Within DFT (r2SCAN), a neutral B interstitial in Zn2Al3 (space group P-3m1) (35-atom cell) is found to have a largest shift of a host atom of 0.121 Å. Ni on the Ag site in B11 AgTi (x_Ni = 25%) was studied in DFT (r2SCAN), where its mean distance from the doped site to its 12 nearest neighbours equals 2.853 Å and its change in volume per atom equals -6.455 %. ordered Mg0.5Cd0.5Te (space group Pmc21, orthorhombic) was studied in HSE12s, where its theoretical smallest direct gap equals 2.420 eV. GaMg2(10-10) (space group R32, rhombohedral) (film thickness 9.2 Å) was studied in DFT (r2SCAN), where its surface energy equals 0.70 J/m2. A (001) film of Mg2Sc2Zr (about 11 Å thick (on the ordered crystal's own axes), with Hg for the outermost Mg) was studied in hybrid DFT (HSE06), where its theoretical band gap equals 0.00 eV. Ni on the Pt site (site 1 of 5) in Sn3InPt12 (space group P4/mmm, tetragonal) (1-in-24 replacement) was studied in DFT (r2SCAN), where its density of states within about 0.4 eV of the Fermi level equals 0.433 states/eV per atom. Cd on the Al site (site 2 of 4) in Al4GaBP6 (space group P1, triclinic) (1-in-8 replacement) was studied in WC (remark: doubtful: it includes the strain energy of another functional's geometry), where its substitution energy equals 1.81 eV. Within SG4, ordered Zr0.4Ti0.6N(010) (space group Immm, orthorhombic) (film thickness 4.4 Å) (remark: doubtful: it includes the strain energy of another functional's geometry) is found to have a surface energy of 1.57 J/m2. SnRbCl2I(110) (space group P-1, triclinic) (film thickness 13.8 Å) was studied in hybrid DFT (HSE06), where its surface energy equals 0.06 J/m2. Within hybrid DFT (HSE06), Pb5STeSe3 (space group Imm2) is found to have a volume of 29.9 Å³/atom. A (110) thin film of ordered Mg0.8Zn0.2Ag (~9 Å thick, outermost Mg replaced by Cd) was studied in hybrid DFT (HSE06), where its work function equals 4.41 eV. Pd3ZrSc2 (space group P4/mmm, tetragonal) was studied in hybrid DFT (HSE06) (remark: doubtful: it includes the strain energy of another functional's geometry), where its formation energy equals -0.91 eV/atom. Within DFT (r2SCAN), Co3Zn (space group R-3m) is found to have an elastic constant C12 of 121.1 GPa, an elastic constant C13 of 92.65 GPa, an elastic constant C33 of 337.1 GPa, an elastic constant C44 of 62.51 GPa, a largest spin moment on one atom of 1.892 μB and a Poisson's ratio (Hill average) of 0.306. A neutral Se antisite on the Ag site in AgYSeTe (space group Cmm2, orthorhombic) (supercell of 32 atoms) was studied in DFT (r2SCAN), where its mean outward shift of the defect site's first shell of neighbours equals 0.245 Å and its largest shift of a host atom equals 0.980 Å. Within DFT (r2SCAN), Se substituting for P in SrYPt2P2 (space group P-3m1) (1 in 8) is found to have a lattice constant a of 4.152 Å, a lattice constant c of 8.306 Å, a mean distance from the doped site to its 3 nearest neighbours of 2.544 Å and a change in volume per atom of 0.857 %. Within DFT (r2SCAN), Fr2Se3 (space group Cmc21) is found to have a mean electron effective mass of 0.53 m_e. Within DFT (PBEsol), the (100) surface of MgAg2GeTe4 (space group I-42m) (9.5 Å film) is found to have an electron affinity of 4.80 eV. Within WC, a neutral vacancy on the Si sublattice in AlBaSiF (space group P4/nmm, tetragonal) (supercell of 32 atoms) (remark: doubtful: the moment doesn't fit the electron count, so bands are partly filled on this k-mesh) is found to have a net spin moment of the cell of 0.883 μB and a largest spin moment on one atom of 0.088 μB. Within DFT (r2SCAN), Ga on the Si site in IrLaSiN (space group P4/nmm, tetragonal) (1-in-8 replacement) is found to have a lattice constant a of 4.029 Å, a lattice constant c of 8.239 Å, a mean distance from the doped site to its nearest neighbour of 1.896 Å and a change in volume per atom of 0.816 %. Within PET-OMat-S (machine-learned potential), a neutral Zn interstitial in Zn4Ba4N (space group I4/mmm, tetragonal) (36-atom simulation cell, with respect to the elemental phases) is found to have a formation energy of 0.74 eV. F substituting for O (site 1 of 3) in Mg3MnO4 (space group Pmmm) (1 in 16) was studied in DFT (PBEsol), where its substitution energy equals 2.06 eV. Within DFT (PBEsol), a neutral vacancy on the Hg sublattice in HgSn2S3 (space group I4/mmm, tetragonal) (30-atom simulation cell, with respect to the elemental phases) is found to have a formation energy of -0.04 eV. Within hybrid DFT (HSE06), a neutral vacancy on the Cu sublattice (next to 12 Cu) in InCu7 (space group Fm-3m, cubic) (supercell of 32 atoms) is found to have a density of states within about 0.4 eV of the Fermi level of 0.207 states/eV per atom. Within PBEsol+DMFT, the (100) surface of VGeSb (space group P4/nmm) (9.0 Å film) is found to have a largest lasting moment of a d shell in the paramagnet of 1.690 μB and a largest instantaneous moment of a d shell of 2.482 μB. Within EV93, Pd2Ca2TeSeO12 (space group C2, monoclinic) (remark: doubtful) is found to have a hole mass (harmonic mean over directions) of 4.879 m_e. Zn4Pd8Pt4TaSc15 (space group R3m, rhombohedral) was studied in DFT (r2SCAN), where its density of states within about 0.4 eV of the Fermi level equals 0.681 states/eV per atom. A neutral vacancy on the Zn sublattice in Zn4ZrY (space group F-43m, cubic) (supercell of 24 atoms) was studied in DFT (PBEsol), where its density of states within about 0.4 eV of the Fermi level equals 0.945 states/eV per atom. Within DFT (PBEsol), Lu on the Ti site in L12 Ir3Ti (space group Pm-3m, cubic) (1-in-8 replacement) is found to have a substitution energy of 1.21 eV. Co2GaGe (space group Fm-3m) was studied in DFT (PBEsol), where its density of states within about 0.2 eV of the Fermi level equals 0.409 states/eV per atom, its mean Fermi velocity equals 4.619 10⁵ m/s, its spin polarisation near the Fermi level equals 28.59 %, its shear modulus (Hill average) equals 59.16 GPa, its Young's modulus (Hill average) equals 160.9 GPa and its elastic constant C11 equals 269.9 GPa. A neutral vacancy on the Ge sublattice (site 4 of 8) in ordered GeS0.125Se0.375Te0.5 (space group Pm, monoclinic) (32-atom simulation cell, with respect to the elemental phases) was studied in r²SCAN+rVV10, where its formation energy equals 0.51 eV. Ag2ZrSi2 (space group Fmmm, orthorhombic) was studied in DFT (PBEsol) (remark: doubtful: it relaxed to a cell whose proportions differ from the given one's by over 8%), where its volume equals 16.6 Å³/atom. A (10-10) thin film of Be3N2 (~7 Å thick, outermost Be replaced by Zn) was studied in DFT (PBEsol), where its theoretical band gap equals 1.70 eV.